Simulation summary

Formula & Space group & Functional & Result \\
\hline
B$_{2}$Nb$_{3}$Ru$_{5}$ & #127 & r2SCAN & interband imaginary permittivity ε″ at 0.5 eV 3.7; interband imaginary permittivity ε″ at 0.75 eV 6.9; interband imaginary permittivity ε″ at 1 eV 18; interband imaginary permittivity ε″ at 1.25 eV 26; interband imaginary permittivity ε″ at 1.5 eV 27; interband imaginary permittivity ε″ at 2 eV 32 \\
Hf3Rh2CuZn3 & P-62m & r2SCAN & interband imaginary permittivity ε″ at 0.5 eV 116; interband imaginary permittivity ε″ at 0.75 eV 66; interband imaginary permittivity ε″ at 1 eV 39; interband imaginary permittivity ε″ at 1.25 eV 27; interband imaginary permittivity ε″ at 1.5 eV 22; interband imaginary permittivity ε″ at 2 eV 18 \\
CaRh4P3 & P4/mmm & r2SCAN & interband imaginary permittivity ε″ at 0.5 eV 26; interband imaginary permittivity ε″ at 0.75 eV 28; interband imaginary permittivity ε″ at 1 eV 31; interband imaginary permittivity ε″ at 1.25 eV 34; interband imaginary permittivity ε″ at 1.5 eV 28; interband imaginary permittivity ε″ at 2 eV 20 \\
As1 Sb1 Ti2 Zr2 & I4mm & r2SCAN & interband imaginary permittivity ε″ at 0.5 eV 47; interband imaginary permittivity ε″ at 0.75 eV 33; interband imaginary permittivity ε″ at 1 eV 30; interband imaginary permittivity ε″ at 1.25 eV 29; interband imaginary permittivity ε″ at 1.5 eV 24; interband imaginary permittivity ε″ at 2 eV 19 \\
CoSe$_{3}$Sn & #11 & r2SCAN+rVV10 & interband imaginary permittivity ε″ at 3 eV 12; interband imaginary permittivity ε″ at 5 eV 7.5 \\
AuBi & #194 & r2SCAN+rVV10 & interband imaginary permittivity ε″ at 3 eV 19; interband imaginary permittivity ε″ at 5 eV 5.7 \\
AgAuBi$_{6}$ & #148 & r2SCAN+rVV10 & interband imaginary permittivity ε″ at 0.5 eV 200; interband imaginary permittivity ε″ at 0.75 eV 92; interband imaginary permittivity ε″ at 1 eV 64; interband imaginary permittivity ε″ at 1.25 eV 46; interband imaginary permittivity ε″ at 1.5 eV 33; interband imaginary permittivity ε″ at 2 eV 25 \\
Ba2Pd3P3 & Immm & r2SCAN & interband imaginary permittivity ε″ at 0.5 eV 33; interband imaginary permittivity ε″ at 0.75 eV 21; interband imaginary permittivity ε″ at 1 eV 12; interband imaginary permittivity ε″ at 1.25 eV 12; interband imaginary permittivity ε″ at 1.5 eV 12; interband imaginary permittivity ε″ at 2 eV 9.1 \\
Ag$_{3}$CuHf$_{2}$ & #99 & r2SCAN & interband imaginary permittivity ε″ at 3 eV 11; interband imaginary permittivity ε″ at 5 eV 10 \\
Ca2CoIr3 & R-3m & r2SCAN & interband imaginary permittivity ε″ at 0.5 eV 62; interband imaginary permittivity ε″ at 0.75 eV 54; interband imaginary permittivity ε″ at 1 eV 44; interband imaginary permittivity ε″ at 1.25 eV 48; interband imaginary permittivity ε″ at 1.5 eV 47; interband imaginary permittivity ε″ at 2 eV 26 \\
Pt$_{2}$SnTi & #63 & r2SCAN & interband imaginary permittivity ε″ at 0.5 eV 37; interband imaginary permittivity ε″ at 0.75 eV 31; interband imaginary permittivity ε″ at 1 eV 38; interband imaginary permittivity ε″ at 1.25 eV 33; interband imaginary permittivity ε″ at 1.5 eV 29; interband imaginary permittivity ε″ at 2 eV 23 \\
Ho3CrB7 & Cmcm & r2SCAN & interband imaginary permittivity ε″ at 3 eV 12; interband imaginary permittivity ε″ at 5 eV 8.0 \\
LaPt$_2$GaGe & No. 129 & r2SCAN & interband imaginary permittivity ε″ at 0.5 eV 84; interband imaginary permittivity ε″ at 0.75 eV 54; interband imaginary permittivity ε″ at 1 eV 30; interband imaginary permittivity ε″ at 1.25 eV 17; interband imaginary permittivity ε″ at 1.5 eV 14; interband imaginary permittivity ε″ at 2 eV 12 \\
CaOsSi & #129 & r2SCAN & interband imaginary permittivity ε″ at 3 eV 11; interband imaginary permittivity ε″ at 5 eV 7.4 \\
CaCoIr & Imma & r2SCAN & interband imaginary permittivity ε″ at 0.5 eV 39; interband imaginary permittivity ε″ at 0.75 eV 29; interband imaginary permittivity ε″ at 1 eV 26; interband imaginary permittivity ε″ at 1.25 eV 31; interband imaginary permittivity ε″ at 1.5 eV 25; interband imaginary permittivity ε″ at 2 eV 23 \\
Mg$_{6}$Pd$_{5}$Sn & #71 & r2SCAN & interband imaginary permittivity ε″ at 3 eV 7.2; interband imaginary permittivity ε″ at 5 eV 4.1 \\